r2SCAN predicts that a (101)-oriented surface of zirconium cobalt germanide ZrCoGe [Pnma] has a work function φ of 3.5 eV.

r2SCAN gives the (20-21) surface of NiAs-type MnSb [P63/mmc] a work function φ of 4.4 eV.

r2SCAN gives a (103)-oriented surface of copper vanadium telluride CuV2Te4 [C2/m] a work function φ of 5.1 eV.

r2SCAN predicts that a (001)-oriented surface of platinum boride Pt6B [C2/c] has a work function φ of 5.7 eV.

r2SCAN gives intermetallic Mn2Fe3(11-3) [C2/c] a work function φ of 4.0 eV.

r2SCAN+rVV10 gives a (10-10)-oriented surface of cesium mercury oxide Cs6HgO2 [P-31m] a work function φ of 1.8 eV.

r2SCAN gives intermetallic MnFe4Ga(021) [P-1] a work function φ of 4.6 eV.

r2SCAN gives a (0001)-oriented surface of hafnium nitride Hf3N [R-3c] a work function φ of 4.5 eV.

r2SCAN gives intermetallic MoRu3(10-10) [P63/mmc] a work function φ of 4.7 eV.

PBEsol predicts that Y2CH(10-17) [R-3m] has a work function φ of 2.8 eV.

PBEsol predicts that a (10-14)-oriented surface of titanium chromium carbide TiCrC2 [R-3m] (no spin) has a work function φ of 4.2 eV.

r2SCAN gives the (101) surface of MgIrIn5 [P4/mmm] a work function φ of 3.8 eV.

r2SCAN gives the (102) surface of TiVAl2 [P4/mmm] a work function φ of 4.4 eV.

r2SCAN+rVV10 predicts that the (110) surface of CuGeON [Pmc21] has a work function φ of 5.7 eV.

r2SCAN gives the (10-2) surface of Gd2Cu2As3O [P21/m] a work function φ of 4.7 eV.

r2SCAN+rVV10 gives intermetallic Zr4AuIn3(111) [P4/mmm] a work function φ of 3.9 eV.